Simulation summary

Y₂C(10-14)/AlInN₂(110) [wurtzite (10-10)] junction by r²SCAN+rVV10 -> shortest interatomic distance across the interface 2.11 Å, interface dipole -0.77 eV